Computed values

1. orthorhombic strontium hafnate(100) surface (space group Pnma, no. 62), 11.5 Å film: DFT (LDA) (remark: doubtful: it includes the strain energy of another functional's geometry) surface energy 1.66 J/m^2
2. RuPdSi4 (space group R-3m, no. 166), neutral palladium on the ruthenium site, 24-atom cell, from the pure elements: DFT (r2SCAN) (remark: doubtful: it includes the strain energy of another functional's geometry) energy of formation 0.02 eV
3. anatase hafnia(110) surface, 7.0 Å film: HSE06@PBE IP 7.14 eV
4. C (space group Fd-3m), (111) surface, 4.1 Å film, hydrogen-capped: HSE03 IP 4.57 eV
5. ordered Ge0.75Si0.25 (space group P3m1, no. 156), neutral germanium on the silicon site (site 1 of 3), 36-atom cell, Ge-rich: DFT (r2SCAN) (remark: doubtful: it includes the strain energy of another functional's geometry) energy of formation 0.06 eV
6. NiAgAl2(010) surface (space group C2/m, no. 12), 7.1 Å film: vdW-DF average DOS within approximately ±0.2 eV of the Fermi level 0.653 states/eV per atom
7. Ag3Cu3Sn2 (space group Pm), neutral Sn-on-Ag antisite (site 1 of 3), 32-atom cell: DFT (PBE) average DOS within approximately ±0.4 eV of the Fermi level 0.251 states/eV per atom
8. BC2N (space group P2221, no. 17): MS2 theoretical minimum direct band gap 2.675 eV